hexagonal Y2RuIn3 in P63/mmc, hexagonal, (10-10) slab, 5.0 Å film by LDA -> density of states within about 0.2 eV of the Fermi level 0.812 states/eV per atom
tetragonal WPt14Pd in P4/mmm, tetragonal, Ir dopant on a Pt site (site 1 of 5), 1 in 28 by HSE06 -> density of states within about 0.4 eV of the Fermi level 0.881 states/eV per atom
trigonal Ba2Ca7 in P-31m, trigonal by PET-OMat-S (machine-learned potential) -> shear modulus (Hill average) 5.67 GPa, Young's modulus (Hill average) 14.95 GPa, elastic constant C11 25.83 GPa, elastic constant C12 9.17 GPa, elastic constant C13 5.64 GPa, elastic constant C33 30.32 GPa
tetragonal Cu4Al in I4/m, tetragonal by PBEsol -> density of states within about 0.2 eV of the Fermi level 0.296 states/eV per atom
trigonal TlCoBiCl6 in P312, trigonal, (11-20) slab, 10.0 Å film by PET-OMat-S (machine-learned potential) -> surface energy 0.11 J/m2
orthorhombic Ni8Ge3Si in Imm2, orthorhombic, neutral Ni vacancy (site 2 of 5), 36-atom cell, from the pure elements by r²SCAN+rVV10 -> formation energy 0.37 eV
cubic MgRuRhSi in F-43m, cubic, (110) slab, 12.6 Å film by SevenNet-l3i5 (machine-learned potential) -> surface energy 1.53 J/m2
Cu4Si2Te3Se3 in P1 by PET-OMAD-S (machine-learned potential) -> formation energy -0.14 eV/atom
tetragonal CaNi4Ge6 in I-42m, tetragonal, (100) slab, 9.4 Å film by r²SCAN -> surface energy 1.15 J/m2
monoclinic SrAsH in P21/m, monoclinic by HSE06 -> calculated widest gap near the Fermi level 1.245 eV, calculated gap between filled and empty levels 1.245 eV
Zr2RuPd in P4/mmm, (110) surface, 4.6 Å film by HSE06 -> work function 3.69 eV
SrWO4 in C2/c, Si substituting for W, 1 in 4 by MS-B86bl -> calculated widest gap near the Fermi level 3.529 eV, calculated gap between filled and empty levels 0.825 eV